Calculations on an In atom (bonded to 5 O; 3.89 Å from the defect) at an O vacancy holding two H (charge +2; as one H on metal and a hydroxyl; the missing O was bonded to 1 In, 1 Ga and 1 Zn; nearest metals Zn at 1.9 Å, In at 2.1 Å, Ga at 2.7 Å, Zn at 3.4 Å and Zn at 3.4 Å) in amorphous InGaZnO4 of low density (5.53 g/cm³) with r²SCAN (remark: not checked against measurements; a learned potential made the glass; without the cell's charged background, about 0.2 eV higher per unit of positive charge; with the core hole its sign may differ) yield an initial-state contribution to the In 1s binding energy shift from the average over In atoms in the defect-free film of 0.10 eV and an initial-state contribution to the In 1s binding energy shift, referenced to the same atom with no defect present of 0.10 eV.